Ni3CuC (space group Pm-3m) by r2SCAN -> highest magnetic moment on any atom 0.26 μB, magnetisation μ_0M 0.20 T, magnitude of the spin polarization at the Fermi level 53 %, FM stabilisation energy against the most favourable competing order 11 meV per magnetic atom
NaMnAs (space group P4/nmm) by r2SCAN -> calculated smallest direct gap 1.30 eV